We ran r²SCAN ΔSCF on r²SCAN+rVV10 geometries on a surface Pd atom (bonded to H and 9 Pd, and to Cl of the adsorbate; 0.1 Å above the adsorbate-free surface's top heavy atom) beside reacted HCl (split into Cl (on Pd) and H (on Pd)) on pristine palladium (111) substrate (coverage 0.95 per nm²) (remark: other products may be lower) and found that its Pd 3d5/2 core-level binding energy relative to EF (calibrated against one experimental peak) is 335.11 eV, its Pd 3d5/2 BE shift from the substrate signal is 0.03 eV, its initial-state contribution to the Pd 3d5/2 core-level shift relative to the substrate peak is -0.16 eV and its Pd 3d5/2 final-state shift vs. the substrate line is 0.19 eV.